According to PBEsol, CoPt3GeSi3 [Pm] (+1.5% uniaxial strain along [100]) has a density of electronic states g(E) within roughly 0.2 eV on either side of the Fermi level of 0.300 states/eV per atom.

According to LDA, Fe$_2$MoB$_4$ [Immm, #71] (-1.5% uniaxial strain along [010]) has a density of electronic states g(E) within roughly 0.2 eV on either side of the Fermi level of 0.609 states/eV per atom, a spin polarization near the Fermi level of -60.06 % and a largest on-site spin moment of 0.671 Bohr magnetons.

At the PBEsol level, In$_4$Pd$_3$ [I4/mmm, #139] (on the lattice of Ag3In4) shows a density of electronic states g(E) within roughly 0.2 eV on either side of the Fermi level of 0.510 states/eV per atom.

At the SCAN level, YCu [Pm-3m] (at 2 GPa) shows a density of electronic states g(E) within roughly 0.2 eV on either side of the Fermi level of 0.534 states/eV per atom and an average Fermi velocity of 6.461 10⁵ m/s.

At the r²SCAN level, Mo2NbCN2 [P3m1] shows a density of electronic states g(E) within roughly 0.2 eV on either side of the Fermi level of 0.327 states/eV per atom.

According to PBEsol, TiNiSi4 [F222] (at 10 GPa) has a density of electronic states g(E) within roughly 0.2 eV on either side of the Fermi level of 0.547 states/eV per atom.

At the PBEsol level, CoTaZrSi$_2$ [I$\bar{4}$m2, #119] (-1% biaxial strain in the (001) plane) shows a density of electronic states g(E) within roughly 0.2 eV on either side of the Fermi level of 0.723 states/eV per atom, a spin polarization near the Fermi level of 0.30 % and a largest on-site spin moment of 1.083 Bohr magnetons.

At the LAK level, SnPbTe$_2$ [Pmma, #51] (+1% biaxial strain in the (001) plane, other dimensions held) (remark: doubtful) shows a density of electronic states g(E) within roughly 0.2 eV on either side of the Fermi level of 0.054 states/eV per atom.